Crystal & Symmetry & Case & Theory & Remark & Result & experiment \\
\hline
Mg6PdTe35O78 & P1 & - & hybrid DFT (HSE06) & - & calculated E$_g$ 1.92 eV & - \\
Y3ScO6 & Ibca & - & DFT (r2SCAN) & - & G 70 GPa; Young modulus 182 GPa & - \\
SrAs & P-62m & - & hybrid DFT (HSE06) & - & calculated E$_g$ 0.65 eV & - \\
iron(III) oxide & C2/c & - & r2SCAN+U & - & bulk modulus B 173 GPa & Fe2O3 (corundum, R-3c): bulk modulus 206.6 GPa \\
Ta$_4$WNi$_{15}$ intermetallic & I4/m & $\mathrm{C_{i}}$ & DFT (r2SCAN) & - & interstitial carbon binding energy -1.09 eV; lattice volume expansion due to a single carbon interstitial 9.1 Å^3; change in the cell's net magnetic moment due to a single carbon interstitial 0.00 μ_B & - \\
Si$_6$Se & Cmcm & - & DD-r2SCANH with spin-orbit coupling & - & calculated E$_g$ 0.66 eV & - \\
Li$_3$IrH$_6$ (lithium iridium hydride) & Im-3m & - & DFT (r2SCAN) & - & density 2.66 g/cm^3; energy relative to the most stable decomposition products 36 meV per atom; cohesive energy of the solid 3.08 eV/atom & - \\
BiGaO$_4$ (bismuth gallium oxide) & Cmmm & - & DFT (r2SCAN) & - & heat of formation -1.35 eV/atom & - \\
ZrSF2 & Pmma & - & DFT (r2SCAN) & - & r2SCAN high-frequency relative permittivity 4.71 & - \\
Ba$_5$Bi$_2$O$_9$Cl$_2$ & P6$_3$/mmc & - & DFT (r2SCAN) & - & heat of formation -2.28 eV/atom & - \\
Fe$_3$CoAlSi$_3$ (iron cobalt aluminum silicide) & R3 & $\mathrm{Va_{Fe}}^{0}$, Fe-rich conditions & DFT (r2SCAN) & - & formation energy E$_f$ 1.27 eV & - \\
Ta2Nb3C4 & C2/m & - & DFT (r2SCAN) & - & atomic volume 12.2 Å³/atom & - \\
Sr4AcAsSe4 & P21/m & (010) surface & r2SCAN+rVV10 & - & surface energy γ 0.55 J/m2 & - \\
MgTaN$_2$ (magnesium tantalum nitride) & I4$_1$/amd & - & DFT (r2SCAN) & - & bulk modulus B 263 GPa & - \\
Ag$_2$Ga$_2$TeSe$_3$ & C2 & - & HSE06 with spin-orbit coupling & - & minimum direct gap minus fundamental gap from HSE06 with spin-orbit coupling 0.00 eV; HSE06 energy gap without minus with spin-orbit interaction 0.11 eV & - \\
ZnBe$_4$Se$_5$ (zinc beryllium selenide) & I-4 & - & r2SCAN+rVV10 & - & heat of formation -0.91 eV/atom & - \\
(310) silicon dioxide surface & I-42d & - & DFT (r2SCAN) & may be polar & surface energy γ 1.64 J/m2 & SiO2 (amorphous): mean surface energy 0.26 J/m² (296 K, total surface energy (enthalpy), heat of solution) \\
ZrRu$_6$AlC$_2$ (zirconium ruthenium aluminum carbide) & P4/mmm & - & RPBE & −0.80 eV on another face & RPBE adsorption energy of N -1.17 eV & - \\
NdCu16Zn7AlGe7S32 & Cm & - & B3LYP & 4f levels left out & calculated E$_g$ 1.65 eV & - \\
Pr$_2$TeF$_4$ & R-3m & - & hybrid DFT (HSE06) & 4f levels left out & calculated minimum vertical gap between the valence and conduction bands 3.29 eV & - \\
V$_8$MnAl intermetallic & P4/m & - & DFT (r2SCAN) & - & density 5.94 g/cm^3; energy relative to the most stable decomposition products 66 meV per atom; cohesive energy of the solid 4.51 eV/atom; total density of states (TDOS) at E$_F$ 0.75 per eV per atom & - \\
BaCu2O4 & P4/mbm & - & r2SCAN+U & - & bulk modulus B 62 GPa & - \\
Er3Cu3Sb4 & I-43d & - & hybrid DFT (HSE06) & 4f levels left out & calculated minimum vertical gap between the valence and conduction bands 0.73 eV; calculated band gap with SOC 0.55 eV & - \\
HgSc2HfS6 & C2/m, no. 12 & - & DFT (r2SCAN) & - & density 4.36 g/cm^3; energy relative to the most stable decomposition products 27 meV per atom; cohesive energy of the solid 4.93 eV/atom & - \\